First-principles data

Zr$_{3}$N$_{2}$ [#71] by r²SCAN → density 6.84 g/cm³, energy above competing phases 9 meV/atom, cohesive energy 6.93 eV/atom, states at Fermi level 0.39 per eV per atom
Cu$_{2}$InGaO$_{4}$ [#164] by r2SCAN+rVV10 → density 6.42 g/cm³, energy above competing phases 73 meV/atom, cohesive energy 4.57 eV/atom
Ta$_{2}$WRe [#123] by r²SCAN → density 18.48 g/cm³, energy above competing phases 10 meV/atom, cohesive energy 8.12 eV/atom, states at Fermi level 0.33 per eV per atom
PtIrTe$_{2}$ [#160] by r2SCAN+D4 → density 11.66 g/cm³, energy above competing phases 189 meV/atom, states at Fermi level 0.54 per eV per atom